compound, case, method, remark, oxygen-17 quadrupolar coupling C_Q [MHz]
amorphous InGaZnO4 (cooled at 270 K/ps), "O atom (bonded to 2 In and 2 Zn; 2.69 Å from the defect) at an O vacancy holding one H (charge -1; as H on metal; the missing O was bonded to 1 In, 1 Ga and 2 Zn; nearest metals Zn at 1.7 Å, Zn at 1.8 Å, Ga at 1.8 Å, In at 2.6 Å and Zn at 3.3 Å)", HSE06 on r2SCAN geometries, "such values missed their lab check; a learned potential made the glass; it may ionize in a larger cell; metals trap two of the electrons, and in HSE06 such forms are almost never as stable as charge +1", 3.04